Simulation summary

We ran r2SCAN+rVV10 on the etch step (*Ge)2(*GeCl)SiCl + Cl(g) → (*Ge)(*GeCl)SiCl2 + *Ge• (Cl• breaking the Si-Ge back bond, from the Si side) on Si0.5Ge0.5(100)-(2×1), with one Cl on each dimer atom (at a site where one Si atom starts bonded to Cl at 2.04, Ge at 2.38, Ge at 2.39, Ge at 2.46 Å, 1.22 nm² cell) (remark: a structure isn't fully relaxed; its electronic state is in doubt; one random arrangement of the alloy) and found that its bond distance of the new Si–Cl bond in the final state is 2.09 angstrom.